First-principles data

compound	case	functional	remark	result
methylated amorphous SiO2 with 2.8 × 10¹⁴ Si-CH3/cm² and 1.4 × 10¹⁴ OH/cm² (SiOCH model)	reaction Ru(tmm)(CO)3 → Ru(tmm)(CO)2* + CO (Ru(tmm)(CO)3 = tricarbonyl(trimethylenemethane)ruthenium) at a full inhibitor layer of methanesulfonic acid (bound by MeSO3H + OH* → CH3SO3* + H2O; 0.7 per nm²), 1.45 nm² cell, gas at 10 Pa	transition-state theory on rev-vdW-DF2//r2SCAN+rVV10	not checked against measurements; one patch of a glass that a learned potential made; the slab may have a lower form; with estimated vibrations	Arrhenius activation energy for reaction from the adsorbed state (250 °C) 1.82 eV; common logarithm of the forward reaction rate coefficient (per second, from the adsorbed state) at 250 °C -4.5; lg(k_rev/s⁻¹), T = 250 °C 11.0; Ea,des of the gaseous product at 250 °C (Arrhenius) 0.16 eV; log10 of the desorption rate constant of the gaseous product in s⁻¹ at 250 °C 12.4; log10 of the reactive sticking probability at 250 °C -19.2
amorphous Al2O3 with 7.2 OH/nm²	reaction [C5H7O2]* + Mo(C6H6)2 → [C5H7O2]Mo(C6H6)* + C6H6 at a full inhibitor layer of acetylacetone (enol) (bound by Hacac + OH* → C5H7O2* + H2O; 3.6 per nm²), 1.11 nm² cell, gas at 10 Pa	transition-state theory on HSE06-D3(BJ)//r2SCAN+rVV10	not checked against measurements; from a constrained structure, not a true saddle; one patch of a glass that a learned potential made; the slab has a lower form; the top may be a constrained point on the way into the layer; the true top may be higher; with estimated vibrations	Arrhenius activation energy for reaction from the adsorbed state (250 °C) 2.15 eV; common logarithm of the forward reaction rate coefficient (per second, from the adsorbed state) at 250 °C -7.3
amorphous HfO2 with 6.7 OH per nm²	reaction O-H* + Hf(NEtMe)4 → O-Hf(NEtMe)3* + HNEtMe (Hf(NEtMe)4 = tetrakis(ethylmethylamido)hafnium) at a full inhibitor layer of trimethoxy(propyl)silane (bound by Si(nPr)(OMe)3 + H* → SiC5H13O2* + CH4O; 2.5 per nm²), less one molecule per cell,, 1.19 nm² cell, gas at 10 Pa	transition-state theory on ωB97M-V//r2SCAN+rVV10	not checked against measurements; crowded by its periodic images; one patch of a glass that a learned potential made; with estimated vibrations	Arrhenius activation energy for reaction from the adsorbed state (250 °C) 1.19 eV; common logarithm of the forward reaction rate coefficient (per second, from the adsorbed state) at 250 °C -1.3
amorphous Si3N4 with 4.3 NH2 and 4.3 NH per 100 Å² of surface	reaction N-H* + HfCpCl3 → N-Hf(C5H5)Cl2* + HCl (HfCpCl3 = trichloro(cyclopentadienyl)hafnium), 1.16 nm² cell, gas at 10 Pa	transition-state theory on rev-vdW-DF2//r2SCAN+rVV10	this method missed its lab check on sticking probabilities; its edge-sharing tetrahedra may be unusually reactive; one patch of a glass that a learned potential made; the slab has a lower form	Arrhenius activation energy for reaction from the adsorbed state (250 °C) 0.67 eV; common logarithm of the forward reaction rate coefficient (per second, from the adsorbed state) at 250 °C 5.7; log10 of the reactive sticking probability at 250 °C -3.0
clean ruthenium (0001) surface	reaction AlEt3 → AlEt2* + Et* (AlEt3 = triethylaluminium) at a full inhibitor layer of (dimethylamino)trimethylsilane (bound by SiMe3(NMe2) → SiC5H14N* + ½ H2; 1.9 per nm²), 1.57 nm² cell, gas at 10 Pa	transition-state theory on r2SCAN+rVV10	not checked against measurements; from a constrained structure, not a true saddle; the inhibitors move aside, over an unknown barrier; the top may be a constrained point on the way into the layer; with estimated vibrations	Arrhenius activation energy for reaction from the adsorbed state (250 °C) 0.99 eV; log10 of the prefactor of the reaction from the adsorbed state in s⁻¹ at 250 °C 14.4; common logarithm of the forward reaction rate coefficient (per second, from the adsorbed state) at 250 °C 4.9; lg(k_rev/s⁻¹), T = 250 °C -0.3; log10 of the forward turnover frequency in s⁻¹ at 250 °C, neglecting the reverse reaction -1.7
clean tungsten (110) surface	reaction pyrrole → C4H4N* + H* (by C-H scission), 1.13 nm² cell, gas at 10 Pa	transition-state theory on r2SCAN+rVV10	this method missed its lab check on sticking probabilities	Arrhenius activation energy for reaction from the adsorbed state (250 °C) 0.74 eV; log10 of the prefactor of the reaction from the adsorbed state in s⁻¹ at 250 °C 13.7; common logarithm of the forward reaction rate coefficient (per second, from the adsorbed state) at 250 °C 6.6; lg(k_rev/s⁻¹), T = 250 °C 1.8; log10 of the reactive sticking probability at 250 °C 0.0
clean copper (111) surface	reaction Hf(NMe2)4 → C8H23HfN4* + H* (by C-H scission; Hf(NMe2)4 = tetrakis(dimethylamido)hafnium) at a full inhibitor layer of hexanethiol (bound by HexSH → C6H13S* + ½ H2; 6.1 per nm²), less one molecule per cell,, 1.48 nm² cell, gas at 10 Pa	transition-state theory on rev-vdW-DF2//r2SCAN+rVV10	not checked against measurements; a structure isn't fully relaxed; a surface atom is drawn up, over an unknown barrier; from a constrained structure, not a true saddle; includes a rearrangement of the surface; the inhibitors move aside, over an unknown barrier; with estimated vibrations	Arrhenius activation energy for reaction from the adsorbed state (250 °C) 3.13 eV; common logarithm of the forward reaction rate coefficient (per second, from the adsorbed state) at 250 °C -20.3; log10 of the reactive sticking probability at 250 °C -35.5